First-principles data

At the DFT (r2SCAN) level, the Zr-Rh-Al compound Zr₃RhAl₃ (Cmcm) shows an ε″ (interband, 0.5 eV) of 52, an ε″ (interband, 0.75 eV) of 36, an ε″ (interband, 1 eV) of 33, an ε″ (interband, 1.25 eV) of 29, an ε″ (interband, 1.5 eV) of 22 and an ε″ (interband, 2 eV) of 17.
According to DFT (r2SCAN), Sr₂RuRh₃Si₄ (strontium ruthenium rhodium silicide) (P4̄m2) has a mean imaginary dielectric constant ε₂ due to interband transitions at wavelengths of 800 to 2500 nm of 21.
At the DFT (r2SCAN) level, HfZrTiNi₄As₄ (Pm) shows a Vzz(Hf) of -8.39 ×10²¹ V/m², an EFG asymmetry parameter η at the Hf site of 0.10, an abs(CQ) for Hf of 683 MHz, a Hf NQR frequency ν_NQR (highest line) of 146 MHz, a Vzz(Zr) of -3.31 ×10²¹ V/m² and an EFG asymmetry parameter η at the Zr site of 0.29.
According to r2SCAN+U+rVV10, Na3Tl3MnCl8 (R-3m) has an energy offset ΔE to the next same-spin valence band of 0.00 eV.
At the DFT (r2SCAN) level, CuRh₃O₆ (copper rhodium oxide) (Cmmm) shows a nearest-neighbour bond length d(Rh–O) of 1.89 Å and a nearest-neighbour bond length d(Cu–O) of 2.05 Å.
At the DFT (r2SCAN) level, the U-Co-Sn compound UCoSn (P6̄2m) shows a DOS at EF of 0.50 per eV per atom.
According to DFT (r2SCAN), Ag12Au3In (P4/mmm) has a mean Bader effective charge QB of Ag of 0.05 e, a mean Bader effective charge QB of Au of -0.37 e and a mean Bader effective charge QB of In of 0.46 e.
According to DFT (r2SCAN), CeY₂N₃ (cerium yttrium nitride) (P3̄m1) has a computed band gap of 0.00 eV.